Computed values

Calculations on hexagonal Mg3Ir3Ga2B in P-62m, #189 with DFT-r2SCAN yield an Ir-5d N(EF) per eV per Ir atom of 0.50, a Ga-4s N(EF) per eV per Ga atom of 0.050, a Ga-4p N(EF) per eV per Ga atom of 0.49 and a B-2p N(EF) per eV per B atom of 0.13.
With DFT-r2SCAN, we obtain for CrSb2 in Pnnm a Cr-3d N(EF) per eV per Cr atom of 0.38, a Sb-5s N(EF) per eV per Sb atom of 0.007 and a Sb-5p N(EF) per eV per Sb atom of 0.16.